second transition state in the aqueous cleavage of the Si-O bond of Si(OH)3-OAs(OH)2 (a cluster model of arsenic-doped oxide) by F⁻, 3 further explicit waters, etchant at 1 mol/L, associative path; at this point: Si-O breaks / B3LYP-D4/C-PCM / Si(central)–O(leaving) bond length 2.295 angstrom / unsigned wavenumber of the imaginary mode 177 1/cm
gaseous SnOCl2, name: dichlorooxotin / ωB97M-V without VV10//ωB97X-D3(BJ) (remark: not checked against measurements) / mean static electronic polarizability volume α′ 10.3 Å3
water interstitial (H2O or 2 OH) in amorphous In-Ga-Zn oxide of atomic ratio In:Ga:Zn = 2:1:2, at a site beside a void where it rests at charge 0 as two hydroxyls, with O bonded to In at 2.11 Å, In at 2.22 Å, and O bonded to Ga at 1.85 Å, In at 2.16 Å / HSE06 (relaxed in HSE06) (remark: a learned potential made the glass; not checked against measurements, and a related check on crystals missed; one site in one model) / energy of two hydroxyls relative to the intact molecule -0.31 eV
the gas-phase ion-pair formation e⁻ + GeMeF3 → GeMeF2⁺ + F⁻ + e⁻ / r2SCAN-D4//ωB97X-D3(BJ) (remark: not checked against measurements) / reaction threshold energy from thermochemistry at 0 K 10.49 eV
the gas-phase dissociative electron attachment e⁻ + CH2I → CH2 + I⁻ / r2SCAN-D4//ωB97X-D3(BJ) (remark: not checked against measurements) / reaction threshold energy from thermochemistry at 0 K -0.23 eV
O vacancy decorated with 2 H atoms near the amorphous Al2O3/amorphous InGaZnO4 interface, z = 1.2 Å into amorphous Al2O3, with z = 0 at interface 1 / r²SCAN (remark: one site in one model; includes a wider rearrangement of the stack; a lower structure may be missing; the passivant doesn't stay bonded at the defect; its depth differs with its charge; not checked against measurements) / total energy gain from adding 2 free H atoms, charge state +2 throughout 4.62 eV
La3V2N6 in I4/mmm, r2SCAN structure / PBEsol / mean Fermi velocity vF 4.04 ×10⁵ m/s
a shorted capacitor of tetragonal (P4mm) KNbO3 (001) between LaO-ended LaNiO3(001) electrodes, 17 cation planes thick, ending in NbO2, cubic perovskite LaNiO3 strained to fit the film, abrupt single-domain model / PBEsol on r2SCAN+rVV10 geometries (remark: the same calculation in r2SCAN+rVV10 missed its lab check; sensitive to the k-mesh; carriers spilled into the film in r2SCAN+rVV10, so barriers and fields reflect a pinned band edge, not the interface; rough, as the potential in the film isn't linear; includes any change in the interface's bonding) / ΔΦB for electrons (P away from electrode − P toward electrode) 0.04 eV
zinc-blende Si0.5Ge0.5, phosphorus diffusing interstitially, an ordered alloy, path: the lowest for long-range travel, charge +1 / DD-r2SCAN (remark: a rival form or path lies close; not checked against measurements) / ΔVm (> 0 if the migration barrier rises under compression) -3.4 Å3 / biaxial strain sensitivity of the activation energy for migration, (001) plane, tension positive, signed minimum over orientations -14 meV/% / maximum ∂Em/∂ε_biax over orientations, (001) plane, tensile strain positive 78 meV/% / lowest (signed) strain coefficient of the migration energy among orientations, under uniaxial tension along [110] -75 meV/% / maximum strain derivative of the migration barrier over orientations, uniaxial stress along [110] (tensile strain positive) 96 meV/%
adsorbate-free Rh(111), Hf atom (in C6H18HfN3; bonded to 3 N, and to 3 Rh of the surface) of the adsorbed product of the step Hf(NMe2)4 → Hf(NMe2)3* + NMe2*, areal coverage of 1.01 per square nanometer / r2SCAN on r2SCAN+rVV10 geometries (remark: the product may have lower forms) / ground-state q_Bader(Hf) 2.10 e / Bader charge on Hf in the core-hole state, including the charge of the hole 1.89 e / adsorbate Bader electron gain in the core-hole state (overstates charge transfer) 1.04
a-SiO2 on a-InGaZnO4 (model 2), O atom (bonded to 1 Si at 1.62 Å and 2 In at 2.25 to 2.32 Å; 4.1 Å from the defect's centre; 0.5 Å into the amorphous InGaZnO4 from the interface) at an O vacancy with added H (charge +1; 2.8 Å into the amorphous SiO2 from the interface) in a stack / HSE06 ΔSCF (remark: atoms' shifts narrowly missed their lab check; one small model of the interface; atoms move off their sites) / O 1s chemical shift from the average binding energy in the bulk-like region of the amorphous InGaZnO4 in the absence of the defect 1.09 eV
adsorbate-free W(110), B atom (bonded to 4 H and B, and to 2 W of the surface) of intact adsorbed B2H6, areal coverage of 0.88 per square nanometer / r2SCAN ΔSCF on r2SCAN+rVV10 geometries (remark: not checked against measurements; partly dissociated, with a bond stretched by over 18%; at best metastable, as a reacted form is lower) / B 1s binding energy shift with respect to B bound to 4 H and another B in gaseous B2H6 (adsorbate-free surface's work function added) -1.51 eV / initial-state contribution to the B 1s core-level shift relative to B bonded to 4 H and B in gas-phase B2H6 (work function of the adsorbate-free surface added) 2.24 eV / final-state effect on the boron 1s core-level shift from boron bonded to 4 H and another B in an isolated B2H6 molecule after vacuum-level alignment with the adsorbate-free surface's work function -3.75 eV
CsCl-type ruthenium aluminide, germanium on the aluminum site / r²SCAN (remark: not checked against measurements) / trace of the relaxation volume tensor 0.0 Å3 / biaxial strain coefficient of the formation energy, (001) plane, tensile strain positive -1 meV/% / strain derivative of the defect formation energy under uniaxial tension along [100] 0 meV/%
HCN adsorbed on Si-terminated PtSi(011) (axes b < a < c) / r2SCAN+rVV10//rev-vdW-DF2 (remark: the same calculation in rev-vdW-DF2 missed its lab check) / binding energy to the surface (negative if bound) -1.40 eV / formation energy (gas-phase references: CH4, NH3, H2) 2.19 eV
the gas-phase dissociative electron attachment e⁻ + EtSH → CH3CHSH⁻ + H, parent molecule: ethanethiol / B2GP-PLYP-D3(BJ)//ωB97X-D3(BJ) (remark: not checked against measurements) / reaction threshold energy from thermochemistry at 0 K 3.44 eV
SiO2/4H-SiC stack with (0001) and (000-1) interfaces (model 3), Si atom (bonded to 4 O at 1.61 to 1.63 Å; 5.3 Å into the amorphous SiO2 from the interface at the C face (000-1) of 4H-SiC) in a stack / PBEsol ΔSCF on HSE06 geometries (remark: atoms' shifts narrowly missed their lab check; one small model of the interface; the frozen core made Si's shifts 12% too large in test molecules; includes this model's interface dipole) / EB − ⟨EB⟩ for Si 2p (average taken inside the 4H-SiC) 2.79 eV / initial-state shift of the silicon 2p binding energy from its mean value inside the 4H-SiC 1.19 eV / Si 2p binding-energy shift due to final-state effects (reference: average line inside the 4H-SiC) 1.60 eV
silicon (amorphous, hydrogenated, 10 at.% H, cell formula H12Si108), reaction Si-Si + H2O → Si-OH + H-Si of one molecule with one Si-Si bond, one typical bond, r = 2.35 Å, CN = 4 for the attacked Si and 4 for the leaving Si, all neighbors Si, leaving-atom angles to the bond 98°/100°/102° / r2SCAN on r2SCAN+rVV10 geometries (remark: the same calculation in r2SCAN+rVV10 missed its lab check on reaction energies; a learned potential made the glass; some cells of the glass have a lower form) / energy change on reaction, starting from the free gas and the gas-free glass (negative when favoured) 0.80 eV
beta-silicon nitride in P6_3/m, no. 176, oxygen diffusing interstitially, path: the lowest for long-range travel along one line, charge 0 / PBEsol (remark: not checked against measurements) / minimum eigenvalue of ΔPij = Pij(saddle) − ⟨Pij(ground state)⟩, averaged over orientations, P being the elastic dipole tensor (positive for expansion) -3.1 eV / middle eigenvalue of ΔP = P_saddle − ⟨P_ground state⟩, with ⟨ ⟩ the average over orientations (positive for lattice expansion) 4.3 eV / largest principal value of the saddle-point elastic dipole tensor relative to the orientationally averaged ground-state dipole tensor (positive for lattice expansion) 8.0 eV
β-Ga2O3 in C2/m, N on O's site next to interstitial H, charge +1, spin 1/2, on the O site with 3 Ga at a mean 1.87 Å, about C1 symmetry, nucleus: H with 1 O at 1.05 Å, part of the defect, 3.29 Å from the atom with the most spin / PBEsol on HSE06 geometries (remark: this charge is never the stable one) / A_iso(¹H) 0.02 MHz / ¹H anisotropic hyperfine constant b (A∥ = a + 2b) 1.80 MHz / Voronoi spin population of the atom 0.000 electrons
niobium arsenide in I4_1md, no. 109, isolated 0.69 nm thick (100) slab, 4 layers of atoms, upper face decorated with ordered hydrogen adatoms (2.4 nm⁻²), J ∥ [010], T = 300 K / RPBE on rescaled r2SCAN geometries (remark: not checked against measurements; a slightly lower magnetic state may exist; for the clean film: a slightly lower magnetic state may exist) / G_bal/G_bal,clean along the same crystal direction 0.826
germanium in Fd-3m, no. 227, ordered alloy with tin at a site fraction x = 1/8 on the germanium sublattice, neutral Ge7Sn supercell, space group P-43m, uniaxial tension along [111], all other stress components relaxed / r²SCAN / energy relative to the unstrained structure at 1% tensile strain 1.0 meV atom⁻¹ / energy relative to the unstrained structure at 2.5% tensile strain 6.2 meV atom⁻¹ / energy relative to the unstrained structure at 5% tensile strain 23.7 meV atom⁻¹ / energy relative to the unstrained structure at 7.5% tensile strain 50.8 meV atom⁻¹ / energy relative to the unstrained structure at 10% tensile strain 86.2 meV atom⁻¹ / energy relative to the unstrained structure at 12.5% tensile strain 127.9 meV atom⁻¹
TiN in Fm-3m, Si migration by the interstitial mechanism / RPBE on r2SCAN geometries (remark: not checked against measurements) / barrier to long-range 3D migration 2.19 eV / solution energy at the highest saddle point, relative to bulk Si 9.90 eV
reaction 5/3 Al(C2H5)3(g) + 1/2 [CoCl2]2(g) → CoAl(s) + 2/3 AlCl3(g) + 5 C2H4(g) + 5/2 H2(g) / optB88-vdW//rev-vdW-DF2 (remark: this method missed its lab check, putting depositions too far uphill) / ΔE_elec of reaction 0.63 eV / ΔG_rxn (200 °C, each gas at 1 bar) -3.52 eV / ΔG_rxn (300 °C, each gas at 1 bar) -4.24 eV / ΔG_rxn (400 °C, each gas at 1 bar) -4.95 eV
the aqueous cleavage of the Si-N bond of Si(NH2)2F-NHSiH3 (a cluster model of silicon nitride) by water (helped by H2PO4⁻), 3 further explicit waters, etchant at 1 mol/L, associative path / B3LYP-D4/C-PCM (remark: this method missed its lab check; ωB97M-V's Si-N barriers are far below those from measured etch rates) / free-energy increase ΔG at 25 °C between the two states identified by ωB97M-V as setting the barrier 30.4 kJ mol⁻¹
dissociation of adsorbed cyclo[C(CH2CH3)(SiH2)CHCHCHCH] into adsorbed EtCp and SiH2 on the Ru/Si-terminated (110) surface of CsCl-type RuSi / harmonic transition-state theory on RPBE//rev-vdW-DF2 / 200 °C forward rate constant, log10(k/s⁻¹) 7.3 / 300 °C forward rate constant, log10(k/s⁻¹) 8.6 / 400 °C forward rate constant, log10(k/s⁻¹) 9.5 / log10(k_rev/s⁻¹) at 300 °C, per site at unit coverages 10.8
tetragonal Hf0.5Zr0.5O2:Sn (P42/nmc, Sn at 6.25% of cations), in-plane lattice fixed to the polar phase's (001) plane at 0% biaxial strain, most stable orientation of this phase, one Hf15Zr15Sn2O64 special quasirandom structure / r2SCAN+rVV10 / mean Z* of Sn 4.39 e / mean Z* of Hf 5.28 e / mean Z* of Zr 5.37 e / mean Z* of O -2.63 e
gaseous GaH2(NiPr2), name: (diisopropylamido)dihydridogallium / B2GP-PLYP-D3(BJ)//ωB97X-D3(BJ) / vertical IP 7.95 eV
CHCCHCHCHC* → CHCCH* + CHCHC* reaction on silicon-terminated IrSi(011) (axes b < a < c) / harmonic transition-state theory on rev-vdW-DF2 (remark: this method missed its lab check on barriers) / 200 °C forward rate constant, log10(k/s⁻¹) -0.5 / 300 °C forward rate constant, log10(k/s⁻¹) 1.9 / 400 °C forward rate constant, log10(k/s⁻¹) 3.5 / log10(k_rev/s⁻¹) at 300 °C, per site at unit coverages 3.1
one added water molecule (whole or as two hydroxyls) in amorphous In-Zn oxide (In:Zn = 2:1), at a site beside a void where it rests at charge 0 as two hydroxyls, with O bonded to Zn at 2.00 Å, In at 2.17 Å, In at 2.56 Å, and O bonded to Zn at 1.93 Å, Zn at 1.98 Å, In at 2.55 Å / HSE06 (relaxed in HSE06) (remark: a learned potential made the glass; not checked against measurements, and a related check on crystals missed; one site in one model) / energy of two hydroxyls relative to the intact molecule -0.65 eV
a-Al2O3 with F coverage of 7.2 nm⁻², C atom (bonded to 2 C and N) of intact adsorbed aniline, areal coverage of 0.90 per square nanometer / r2SCAN ΔSCF on r2SCAN+rVV10 geometries (remark: its lab check passed, but had no case like this; one small patch, and a learned potential made the glass; the surface is metastable, as it has a lower form; a bond of the surface opens) / C 1s binding energy (referenced to the vacuum level of the adsorbate-free surface, calibrated to one measured line) 292.24 eV
homogeneous gas-phase protolytic reaction between SiH2Cl2 and H2O2 producing SiH2ClOOH and HCl / ωB97M-V//ωB97X-D3(BJ) (remark: this method missed its lab check on activation energies; part of the path wasn't followed, so the barrier may be higher) / enthalpic barrier at 298 K from infinitely separated reactants along the singlet reaction path 64.0 kJ mol⁻¹
ReO2Cl⁻ formation by electron attachment to gas-phase ReO2Cl2 with loss of a neutral chlorine atom / ωB97M-V//ωB97X-D3(BJ) (remark: not checked against measurements) / reaction threshold energy from thermochemistry at 0 K 0.61 eV